Simulation summary

compound & symmetry & theory & result \\
\hline
BiPd₂Te₃ & No. 164 & r2SCAN+rVV10 & volumetric mass density 8.87 g/cm³; formation energy with respect to competing phases 22 meV per atom; cohesive energy (E_coh) 3.49 eV per atom; density of states at the Fermi energy 0.51 per eV per atom \\
HgCTe & Pmma & r2SCAN+rVV10 & volumetric mass density 9.16 g/cm³; cohesive energy (E_coh) 2.77 eV per atom; density of states at the Fermi energy 0.263 per eV per atom \\